compound, system, method, remark, segregation energy from the film's middle (negative if favorable) [eV per Ge]
"slab model of the monoclinic Hf0.5Zr0.5O2 (-111) surface (P21/c, free-standing, 6 cation layers)", "Hf and Zr in alternate planes, bare, doped with 1 Ge for Hf per 44 Å² cell, dopants in the second cation layer", r²SCAN+rVV10, this method missed its lab check, -0.042